Q: What does r2SCAN give for a neutral Ta-on-Cr antisite (Ta_{Cr}) in Ta4MoCr (space group P4/mmm) (24-atom cell)?
A: The average outward displacement of the defect's nearest neighbors is 0.059 Å and the maximum atomic displacement in the host lattice is 0.060 Å.

Q: What does r2SCAN give for a neutral Rb vacancy defect (v_{Rb}) in ordered RbMg0.5Cd0.5F3 (space group P4/mmm) (40-atom cell)?
A: The average outward displacement of the defect's nearest neighbors is 0.101 Å and the maximum atomic displacement in the host lattice is 0.114 Å.

Q: What does r2SCAN give for a neutral Mg vacancy defect (v_{Mg}) in MgScIr4Ga2 (space group P4/mmm) (32-atom cell)?
A: The average outward displacement of the defect's nearest neighbors is -0.053 Å and the maximum atomic displacement in the host lattice is 0.053 Å.

Task: estimate the r2SCAN result for a neutral Na vacancy (next to 2 Cl and 4 H) in Na5HCl4 (space group I4/mmm) (30-atom cell).
Answer: average outward displacement of the defect's nearest neighbors 0.063 Å and maximum atomic displacement in the host lattice 0.308 Å

Q: What does r2SCAN give for a neutral B vacancy defect (v_{B}) in W3B (space group Cmcm) (24-atom cell)?
A: The average outward displacement of the defect's nearest neighbors is -0.012 Å and the maximum atomic displacement in the host lattice is 0.054 Å.

Q: What does HSE06 give for a neutral Mg-on-Zn antisite (Mg_{Zn}) in ordered Mg0.25Cd0.25Zn0.5O (space group Cmmm) (32-atom cell)?
A: The average outward displacement of the defect's nearest neighbors is -0.021 Å and the maximum atomic displacement in the host lattice is 0.023 Å.

Q: What does r2SCAN give for a neutral Rh vacancy defect (v_{Rh}) (12-fold site) in ZrRh5P (space group P4/mmm) (28-atom cell)?
A: The average outward displacement of the defect's nearest neighbors is 0.005 Å and the maximum atomic displacement in the host lattice is 0.035 Å.

Task: estimate the PBEsol result for a neutral In vacancy defect (v_{In}) in InAl5N6 (space group P3m1) (48-atom cell).
Answer: average outward displacement of the defect's nearest neighbors 0.055 Å and maximum atomic displacement in the host lattice 0.198 Å

Task: estimate the r²SCAN+D3(BJ) result for a neutral Mo-on-Ta antisite (next to 4 Se and 2 Te) in Ta2Mo2Se7Te (space group Pm) (24-atom cell).
Answer: average outward displacement of the defect's nearest neighbors -0.030 Å and maximum atomic displacement in the host lattice 0.049 Å

Q: What does r2SCAN give for a neutral Zr-on-Hf antisite (Zr_{Hf}) in ordered Hf0.5Zr0.5In0.5Al0.5 (space group P4mm) (32-atom cell)?
A: The average outward displacement of the defect's nearest neighbors is 0.011 Å and the maximum atomic displacement in the host lattice is 0.018 Å.

Task: estimate the r2SCAN result for a neutral As-on-P antisite (As_{P}) (site 4 of 4) in ordered NbAs0.125P0.875 (space group Cmm2) (32-atom cell).
Answer: average outward displacement of the defect's nearest neighbors 0.043 Å and maximum atomic displacement in the host lattice 0.044 Å

Q: What does r2SCAN give for a neutral In-on-As antisite (In_{As}) (site 3 of 3) in ordered In0.5Ga0.5As0.5Sb0.5 (space group Pmm2) (24-atom cell)?
A: The average outward displacement of the defect's nearest neighbors is 0.117 Å and the maximum atomic displacement in the host lattice is 0.159 Å.

Task: estimate the r2SCAN result for a neutral O vacancy (site 2 of 8) in Cd3Ga2GeO8 (space group Cm) (28-atom cell).
Answer: average outward displacement of the defect's nearest neighbors 0.052 Å and maximum atomic displacement in the host lattice 0.357 Å

Q: What does r2SCAN give for a neutral Bi-on-Sc antisite (Bi_{Sc}) (site 2 of 3) in Sc5BiTe4 (space group Immm) (30-atom cell)?
A: The average outward displacement of the defect's nearest neighbors is 0.204 Å and the maximum atomic displacement in the host lattice is 0.513 Å.

Q: What does r2SCAN give for a neutral Mg vacancy defect (v_{Mg}) (14-fold site) in CaMg8Al4 (space group C2/m) (26-atom cell)?
A: The average outward displacement of the defect's nearest neighbors is 0.001 Å and the maximum atomic displacement in the host lattice is 0.190 Å.

Task: estimate the r2SCAN result for a neutral Cu vacancy defect (v_{Cu}) (next to 3 Ag, 2 Au and 3 Sn) in Au4AgCu2Sn5 (space group P3m1) (36-atom cell).
Answer: average outward displacement of the defect's nearest neighbors -0.104 Å and maximum atomic displacement in the host lattice 0.159 Å

Task: estimate the r2SCAN result for a neutral Ga vacancy defect (v_{Ga}) in MgZnGa (space group C2/m) (24-atom cell) (remark: doubtful: a label or description may not fit the structure that was computed).
Answer: average outward displacement of the defect's nearest neighbors -0.268 Å

Q: What does r2SCAN give for a neutral Rb-on-K antisite in RbKCd2As2 (space group P4mm) (24-atom cell)?
A: The average outward displacement of the defect's nearest neighbors is 0.005 Å and the maximum atomic displacement in the host lattice is 0.014 Å.

Task: estimate the r2SCAN result for a neutral vanadium vacancy defect (Va_{V}) (site 1 of 4) in V6WGe (space group Amm2) (32-atom cell).
Answer: average outward displacement of the defect's nearest neighbors -0.072 Å and maximum atomic displacement in the host lattice 0.142 Å

Q: What does r2SCAN give for a neutral Cu vacancy (next to 10 Cu) in YCu11Zn (space group P-1) (26-atom cell)?
A: The average outward displacement of the defect's nearest neighbors is -0.044 Å and the maximum atomic displacement in the host lattice is 0.111 Å.

Task: estimate the r2SCAN result for a neutral Co-on-Al antisite (Co_{Al}) in MnCo2Al (space group P4/mmm) (32-atom cell).
Answer: average outward displacement of the defect's nearest neighbors -0.044 Å and maximum atomic displacement in the host lattice 0.044 Å

Q: What does r2SCAN give for a neutral Mg vacancy defect (v_{Mg}) (next to 3 S and 1 Se) in ordered Mg0.375Cd0.625S0.75Se0.25 (space group Cm) (32-atom cell)?
A: The average outward displacement of the defect's nearest neighbors is -0.061 Å and the maximum atomic displacement in the host lattice is 0.324 Å.

Task: estimate the r2SCAN result for a neutral In-on-P antisite (In_{P}) (next to 4 In) in In5GaP2As4 (space group P3m1) (36-atom cell).
Answer: average outward displacement of the defect's nearest neighbors 0.184 Å and maximum atomic displacement in the host lattice 0.216 Å

Q: What does r2SCAN give for a neutral Ta-on-W antisite (Ta_{W}) (site 1 of 2) in TaW4N5 (space group Cm) (30-atom cell)?
A: The average outward displacement of the defect's nearest neighbors is -0.007 Å and the maximum atomic displacement in the host lattice is 0.029 Å.

Task: estimate the HSE06 result for a neutral S vacancy defect (v_{S}) (next to 4 Cd) in Cd2ZnS2Se (space group Cm) (24-atom cell).
Answer: average outward displacement of the defect's nearest neighbors -0.249 Å and maximum atomic displacement in the host lattice 0.597 Å

Q: What does r²SCAN+D3(BJ) give for a neutral Sn-on-Zr antisite (Sn_{Zr}) in Hf2Zr2SnS10 (space group P-1) (30-atom cell)?
A: The average outward displacement of the defect's nearest neighbors is 0.000 Å and the maximum atomic displacement in the host lattice is 0.172 Å.

Q: What does r2SCAN give for a neutral P-on-In antisite (P_{In}) in ordered In0.5Al0.5P (space group P-4m2) (32-atom cell)?
A: The average outward displacement of the defect's nearest neighbors is -0.090 Å and the maximum atomic displacement in the host lattice is 0.098 Å.

Task: estimate the r2SCAN result for a neutral Ge vacancy defect (Va_{Ge}) in V2Ni9Ge (space group P4/mmm) (48-atom cell).
Answer: average outward displacement of the defect's nearest neighbors -0.025 Å and maximum atomic displacement in the host lattice 0.041 Å

Q: What does r2SCAN give for a neutral C vacancy defect (v_{C}) (next to 2 Ta and 4 Ti) in Ti3TaC2 (space group R-3m) (24-atom cell)?
A: The average outward displacement of the defect's nearest neighbors is 0.007 Å and the maximum atomic displacement in the host lattice is 0.058 Å.

Q: What does r2SCAN give for a neutral In vacancy (site 2 of 4) in In4Al3P6As (space group R3m) (42-atom cell)?
A: The average outward displacement of the defect's nearest neighbors is -0.268 Å and the maximum atomic displacement in the host lattice is 0.277 Å.

Q: What does r2SCAN give for a neutral O vacancy (site 4 of 4) in WV2IrO8 (space group Imm2) (36-atom cell)?
A: The average outward displacement of the defect's nearest neighbors is -0.044 Å and the maximum atomic displacement in the host lattice is 0.302 Å.

Task: estimate the r2SCAN result for a neutral Sn vacancy defect (v_{Sn}) (next to 4 Cu) in Au2Cu3InSn6 (space group Cm) (36-atom cell).
Answer: average outward displacement of the defect's nearest neighbors -0.075 Å and maximum atomic displacement in the host lattice 2.656 Å